Simulation summary

compound & case & functional & remark & result \\
\hline
unsupported (011) nanosheet comprising 3 cationic layers of orthorhombic Pbcn-HfO$_{2}$ & hkl relative to a 4.9 Å × 5.7 Å × 5.2 Å cell, unpassivated & r2SCAN+rVV10 & not checked against measurements; it may have no barrier to the lower form; only metastable & mean cation–O bond length for 2-coordinate O on the higher-vacuum-level side 1.97 Å; average Bader charge of O bonded to 2 cations at the surface with the higher vacuum level -1.26 e; mean cation–O bond length for 3-coordinate O on the higher-vacuum-level side 2.11 Å; average Bader charge of O bonded to 3 cations at the surface with the higher vacuum level -1.30 e \\
free-standing (001) slab of tetragonal (P42/nmc) Hf$_{0.5}$Zr$_{0.5}$O$_{2}$ with 6 cation layers & orientation referred to a 3.6 Å × 3.6 Å × 5.2 Å cell, cation planes alternately Hf and Zr, 1 surface O per 26 Å² on each face replaced with 2 Cl apiece & r2SCAN+rVV10 & not checked against measurements; it may have no barrier to the lower form; only metastable & average metal–oxygen bond distance for surface O bonded to 2 cations 1.88 Å; Bader partial charge averaged over surface oxygen atoms bridging 2 cations -1.12 e \\